DFT results

G0W0@r²SCAN (with r²SCAN's spin-orbit coupling added) predicts that monoclinic sodium antimony disulfide has a calculated least direct gap by G0W0 with spin-orbit coupling of 1.90 eV and a calculated excess of the least direct gap over the band gap by G0W0 with spin-orbit coupling of 0.00 eV.

G0W0@r²SCAN (with r²SCAN's spin-orbit coupling added) gives half-Heusler ZrPdPb a calculated least direct gap by G0W0 with spin-orbit coupling of 1.12 eV and a calculated excess of the least direct gap over the band gap by G0W0 with spin-orbit coupling of 0.57 eV.

G0W0@r²SCAN (with r²SCAN's spin-orbit coupling added) gives tetragonal Ti3SnO8 (P-4m2) a calculated least direct gap by G0W0 with spin-orbit coupling of 4.17 eV and a calculated excess of the least direct gap over the band gap by G0W0 with spin-orbit coupling of 0.22 eV.

G0W0@r²SCAN (with r²SCAN's spin-orbit coupling added) predicts that orthorhombic Pb3Hf2S7 (Cmc2_1) has a calculated least direct gap by G0W0 with spin-orbit coupling of 2.29 eV and a calculated excess of the least direct gap over the band gap by G0W0 with spin-orbit coupling of 0.06 eV.

G0W0@r²SCAN (with r²SCAN's spin-orbit coupling added) predicts that Hf(TeO3)2 (Pa-3) has a calculated least direct gap by G0W0 with spin-orbit coupling of 5.68 eV and a calculated excess of the least direct gap over the band gap by G0W0 with spin-orbit coupling of 0.00 eV.

G0W0@r²SCAN (with r²SCAN's spin-orbit coupling added) predicts that orthorhombic YTiTaO6 (yttrium titanium tantalate) (Pna2_1) has a calculated least direct gap by G0W0 with spin-orbit coupling of 5.16 eV and a calculated excess of the least direct gap over the band gap by G0W0 with spin-orbit coupling of 0.00 eV.

G0W0@r²SCAN (with r²SCAN's spin-orbit coupling added) predicts that Zn3Se2Cl2 (P-4m2) has a calculated least direct gap by G0W0 with spin-orbit coupling of 3.76 eV and a calculated excess of the least direct gap over the band gap by G0W0 with spin-orbit coupling of 0.00 eV.

G0W0@r²SCAN (with r²SCAN's spin-orbit coupling added) predicts that tetragonal Cs2AlTi2BO8 (I-42d) has a calculated least direct gap by G0W0 with spin-orbit coupling of 6.93 eV and a calculated excess of the least direct gap over the band gap by G0W0 with spin-orbit coupling of 0.00 eV.

G0W0@r²SCAN (with r²SCAN's spin-orbit coupling added) gives Cd4Te3S (R3m) a calculated least direct gap by G0W0 with spin-orbit coupling of 1.02 eV and a calculated excess of the least direct gap over the band gap by G0W0 with spin-orbit coupling of 0.00 eV.

G0W0@r²SCAN (with r²SCAN's spin-orbit coupling added) predicts that rhombohedral LuCl3 (lutetium(III) chloride) (R-3c) has a calculated least direct gap by G0W0 with spin-orbit coupling of 7.98 eV and a calculated excess of the least direct gap over the band gap by G0W0 with spin-orbit coupling of 0.24 eV.

G0W0@r²SCAN (with r²SCAN's spin-orbit coupling added) gives In4Te7Se3 (Pm) a calculated least direct gap by G0W0 with spin-orbit coupling of 1.42 eV and a calculated excess of the least direct gap over the band gap by G0W0 with spin-orbit coupling of 0.25 eV.

G0W0@r²SCAN (with r²SCAN's spin-orbit coupling added) gives cinnabar cadmium telluride (P3_121) a calculated least direct gap by G0W0 with spin-orbit coupling of 1.18 eV and a calculated excess of the least direct gap over the band gap by G0W0 with spin-orbit coupling of 0.09 eV.